Computed values

Pd3Au2Sn2 (C2/m) was studied in DFT (r2SCAN), where its theoretical SOC-corrected band gap equals 0.00 eV.

BiP2O7 (P2_1/c, #14) was studied in hybrid DFT (HSE06), where its theoretical SOC-corrected band gap equals 0.00 eV.

Within DFT (r2SCAN), Y2AuZn4Ga3 (P-4m2, #115) is found to have a theoretical SOC-corrected band gap of 0.00 eV.

Within DFT (r2SCAN), La2AgAu2 (P4/mbm, #127) is found to have a theoretical SOC-corrected band gap of 0.00 eV.

Within DFT (r2SCAN), CrPt8Zn2 (C2/m) is found to have a theoretical SOC-corrected band gap of 0.00 eV.

Within DFT (r2SCAN), Y8NiAu2 (C2/m, #12) is found to have a theoretical SOC-corrected band gap of 0.00 eV.

Sr4Sn3VO12 (Fmmm, #69) was studied in hybrid DFT (HSE06), where its theoretical SOC-corrected band gap equals 2.75 eV.

Within hybrid DFT (HSE06), PtHg4Cl2 (I4/mmm, #139) is found to have a theoretical SOC-corrected band gap of 0.00 eV.

Within DFT (r2SCAN), Hf3CS3 (P2_1/m, #11) is found to have a theoretical SOC-corrected band gap of 0.00 eV.

Within hybrid DFT (HSE06), Y3BiS2 (P-3m1, #164) is found to have a theoretical SOC-corrected band gap of 0.00 eV.

Tl2O3 (R-3c, #167) was studied in hybrid DFT (HSE06), where its theoretical SOC-corrected band gap equals 0.00 eV. When Tl2O3 (Ia-3) is measured, the band gap is 1.4 eV.

Zr6ZnSb2 (P-62m) was studied in DFT (r2SCAN), where its theoretical SOC-corrected band gap equals 0.00 eV.